DFT results

compound & system & theory & remark & non-dissociative adsorption energy (negative if bound) [eV] \\
\hline
clean (0001) surface of ruthenium & tetrakis(dimethylamido)hafnium adsorbed on a full inhibitor layer of octylphosphonic acid (bound by OctPO3H2 → PC8H18O3* + ½ H2; 5.7 per nm²), less one molecule per cell,, in-plane cell area 1.57 nm² & optB88-vdW//r2SCAN+rVV10 & not checked against measurements; the reference layer relaxed to a lower form & -1.01 \\
bare Pt(111) & MoO2Cl2 adsorbed on a full inhibitor layer of acetic acid (bound by AcOH → C2H3O2* + ½ H2; 7.2 per nm²), 1.67 nm² cell & r2SCAN+rVV10 & not checked against measurements & -0.61 \\
clean (110) surface of tungsten & H2O adsorbed on a full inhibitor layer of isopropanol (bound by iPrOH → C3H7O* + ½ H2; 4.0 per nm²), in-plane cell area 1.48 nm² & optB88-vdW//r2SCAN+rVV10 & r2SCAN+rVV10 missed its lab check on layers' densities and losses; includes a rearrangement of the surface & -0.47 \\
clean (111) surface of copper & (tert-butylimido)tris(dimethylamido)tantalum adsorbed on a full inhibitor layer of aniline (bound by aniline → C6H6N* + ½ H2; 5.4 per nm²), less one molecule per cell,, in-plane cell area 1.48 nm² & r2SCAN+rVV10 & not checked against measurements & -0.70 \\
OH-terminated amorphous HfO2 (6.7 OH nm⁻²) & trimethylgallium adsorbed on a full inhibitor layer of (dimethylamino)trimethylsilane (bound by SiMe3(NMe2) + H* → SiC3H9* + C2H7N; 2.5 per nm²), less one molecule per cell,, in-plane cell area 1.19 nm² & ωB97M-V//r2SCAN+rVV10 & not checked against measurements; one patch of a glass that a learned potential made & -1.13 \\
methylated amorphous SiO2 with 2.8 × 10¹⁴ Si-CH3/cm² and 1.4 × 10¹⁴ OH/cm² (SiOCH model) & H2 adsorbed on a full inhibitor layer of (dimethylamino)dimethyl(octyl)silane (bound by SiMe2(nOct)(NMe2) + H* → SiC10H23* + C2H7N; 0.7 per nm²), in-plane cell area 1.45 nm² & optB88-vdW//r2SCAN+rVV10 & r2SCAN+rVV10 missed its lab check on layers' densities and losses; one patch of a glass that a learned potential made; the slab may have a lower form & -0.13 \\
bare TiN(100) slab & tricarbonyl(trimethylenemethane)ruthenium adsorbed on a full inhibitor layer of 1,3-dimethylimidazol-2-ylidene (bound by IMe → C5H7N2* + ½ H2; 3.4 per nm²), in-plane cell area 1.78 nm² & rev-vdW-DF2//r2SCAN+rVV10 & not checked against measurements; its electronic state is in doubt & -0.59 \\
H-covered Co(0001) (1 ML, fcc sites) & bis(ethylcyclopentadienyl)ruthenium adsorbed, in-plane cell area 0.84 nm² & r2SCAN+rVV10 & not checked against measurements; crowded by its periodic images & -0.97 \\
hydroxylated m-ZrO2(-111) with 4.5 × 10¹⁴ bridging OH/cm² & H2 adsorbed on a full inhibitor layer of ethanol (bound by EtOH + OH* → C2H5O* + H2O; 4.5 per nm²), in-plane cell area 1.33 nm² & ωB97M-V//r2SCAN+rVV10 & r2SCAN+rVV10 missed its lab check on layers' densities and losses & -0.15 \\
Si0.5Ge0.5(100) whose mixed Si-Ge dimers bear OH on Si and H on Ge, on alternating sides of the row & Mo(CO)6 adsorbed, in-plane cell area 1.22 nm² & HSE06-D3(BJ)//r2SCAN+rVV10 & not checked against measurements; one random arrangement of the alloy & -0.69 \\